DFT results

Crystal  Symmetry  Case  Method  Remark  Highest optical phonon frequency at Γ [cm^-1]
Sc2SiTe  R-3m  +1% isotropic strain within the (10-10) plane  PET-OMat-S (machine-learned potential)  without LO-TO splitting  303
PbGe7  P-4m2  -  optB86b-vdW  without LO-TO splitting  257
Ta3Nb4  I4/mmm  -  PET-OMat-S (machine-learned potential)  without LO-TO splitting  192
TiSe2  Pbcn  -1.6% isotropic strain within the (001) plane  DFT (r2SCAN)  without LO-TO splitting  322
NaSnAs  P3m1  -  PET-OMat-S+D3(BJ) (machine-learned potential)  without LO-TO splitting  212
HfRu3B  Pm-3m  -  DFT-PBEsol  without LO-TO splitting  655
Na4Au2PSb  Amm2  -  DFT-PBEsol  without LO-TO splitting  320
Pt2Se3Te  P3m1  uniaxial strain ε = -2% along [1-100]  rVV10  without LO-TO splitting  203
HfSn3S3Se5  P3m1  +1.5% [11-20] uniaxial strain, lateral dimensions fixed  SevenNet-0+D3(BJ) (machine-learned potential)  without LO-TO splitting  287
SrHfF6  Fm-3m  initially in the Fm-3m phase  r2SCAN+D3(BJ)-ATM  without LO-TO splitting  632
Cd3Zn5S6Se2  P3m1  -  Stillinger-Weber (force field)  without LO-TO splitting  451
BaTe  Pm-3m  at 3 GPa  DFT (r2SCAN)  without LO-TO splitting  86
Lu2CCl2  R-3m  -  r2SCAN+D3(BJ)  without LO-TO splitting  562
PbSnTeSe  P21/m  under +3.6% shear between [100] and [010]  PET-OMat-S (machine-learned potential)  without LO-TO splitting  121
PbCdSn2Se4  C2/m  +1.5% biaxial strain in the (010) plane  DFT-PBEsol  without LO-TO splitting  148
Sn3InO  Pm-3m  +1% isotropic strain within the (001) plane  DFT (r2SCAN)  without LO-TO splitting  76